Computed values

GaN capped with SiO₂ on its polar surfaces, N vacancy (charge +1; 5.9 Å into the GaN from the interface at the N face (000-1) of GaN; nearest its centre are Ga at 1.9 Å, Ga at 2.0 Å and Ga at 2.0 Å) in a stack
functional: PBEsol on HSE06 geometries
remark: atoms' shifts narrowly missed their lab check; one small model of the interface
initial-state Ga 2p binding-energy shift caused by the defect (one atom 1.9 Å from the defect's centre): 0.93 eV
initial-state Ga 2p binding-energy shift caused by the defect (mean over 2 atoms 2.0 Å from the defect's centre, the lower in value of 2 sorts there): 0.94 eV
initial-state Ga 2p binding-energy shift caused by the defect (one atom 2.0 Å from the defect's centre, the higher in value of 2 sorts there): 0.99 eV
initial-state N 1s binding-energy shift caused by the defect (mean over 3 atoms 3.1 Å from the defect's centre, the 3rd highest in value of 3 sorts there): 0.46 eV
initial-state N 1s binding-energy shift caused by the defect (one atom 3.1 Å from the defect's centre, the 2nd highest in value of 3 sorts there): 0.50 eV
initial-state N 1s binding-energy shift caused by the defect (one atom 3.1 Å from the defect's centre, the highest in value of 3 sorts there): 0.56 eV